Task: estimate the GGA-PBE result for terbium metaborate (TbB3O6) in R3.
Answer: shear elastic modulus 90.6 GPa and Young's modulus 229 GPa

Q: What does r2SCAN+U give for K6Co4O11 in C2/m?
A: The ρ is 2.90 g/cm3 and the decomposition energy (negative if stable) is 73 meV/atom.

Q: What does r2SCAN+U+rVV10 give for CrTiBr6 in P42/m (remark: the magnetic order is undecided)?
A: The largest site-resolved magnetic moment is 2.87 μB, the saturation magnetization is 0.10 T and the energy of the lowest non-ferromagnetic order relative to the ferromagnetic state is -64.5 meV per magnetic atom.

Task: estimate the GGA-PBE result for LaMgCo4 in F-43m.
Answer: total magnetic moment per atom 0.80 μ_B/atom

Q: What does r²SCAN give for CdAl2SeS3 in R-3m?
A: The cell volume per atom is 20.3 Å3/atom.

Task: estimate the r²SCAN result for Ir2AsPS2 in P21.
Answer: ρ 9.73 g/cm3, decomposition energy (negative if stable) 8 meV/atom and cohesive energy 5.19 eV atom⁻¹

Q: What does r²SCAN give for Ni3Cu in P4/nmm?
A: The formation energy is 0.01 eV atom⁻¹.

Q: What does GGA-PBE give for LaSn in Pnma?
A: The ρ is 6.63 g/cm3, the decomposition energy (negative if stable) is 8 meV/atom, the cohesive energy is 4.50 eV atom⁻¹ and the Fermi-level density of states is 0.78 per eV per atom.

Q: What does r²SCAN give for LiEuCdIn in F-43m?
A: The largest site-resolved magnetic moment is 6.88 μB, the saturation magnetization is 0.00 T, the absolute DOS spin polarization at EF is 0.0 % and the energy of the lowest non-ferromagnetic order relative to the ferromagnetic state is -8 meV per magnetic atom.

Q: What does r²SCAN give for FeNiGe in Cmcm?
A: The largest site-resolved magnetic moment is 2.58 μB, the saturation magnetization is 0.83 T and the absolute DOS spin polarization at EF is 34 %.

Task: estimate the r²SCAN result for GaRuO4 in P21/c.
Answer: cell volume per atom 10.3 Å3/atom

Q: What does r²SCAN give for Eu3BiN in Pm-3m?
A: The bulk modulus is 55 GPa.

Measurements on TlF3 (orthorhombic, Pnma) find a density of 8.65 g/cm³.
Q: What does GGA-PBE give for thallium(III) fluoride (TlF3) in Im-3 (ISPIN = 1)?
A: The ρ is 5.86 g/cm3 and the cohesive energy is 3.13 eV atom⁻¹.

Task: estimate the DD-r2SCANH with spin-orbit coupling result for RbKSiF6 in P63mc.
Answer: computed band gap Eg 14.06 eV

Measurements on MgWO4 (P2/c) find a density of 6.89 g/cm³.
Task: estimate the r²SCAN result for wolframite-type magnesium tungstate in P2/c.
Answer: ρ 6.89 g/cm3, decomposition energy (negative if stable) -116 meV/atom and cohesive energy 6.16 eV atom⁻¹

Q: What does r²SCAN give for Lu2CdO4 in Fd-3m?
A: The ρ is 8.54 g/cm3 and the cohesive energy is 6.08 eV atom⁻¹.

Q: What does HSE give for Rb2ThO2Cl2 in I4/mmm?
A: The cell volume per atom is 25.4 Å3/atom.

Q: What does GGA-PBE give for dicalcium cuprate (Ca2CuO3) in Immm?
A: The formation energy is -2.17 eV atom⁻¹.

Q: What does r²SCAN give for LiLuSn in F-43m (no spin)?
A: The bulk modulus is 56 GPa.

Task: estimate the HSE result for BaZnO2 in P3221.
Answer: total magnetic moment per atom 0.00 μ_B/atom

Task: estimate the GGA-PBEsol result for Cu2MgO4 in Fd-3m.
Answer: computed band gap Eg 0.13 eV

Experimentally, TiO2 (phase not stated) has a formation enthalpy of -218 kcal/mol (298 K).
Q: What does r2SCAN+U give for ramsdellite-type titanium dioxide (ISPIN = 1)?
A: The formation energy is -3.24 eV atom⁻¹.

Task: estimate the LDA force theorem, mean field result for L10 FeNi in P4/mmm (transition: Curie).
Answer: MFA Curie temperature from force-theorem Jij 1342 K

Task: estimate the r2SCAN+rVV10 result for FrIF in R-3m.
Answer: cell volume per atom 41.4 Å3/atom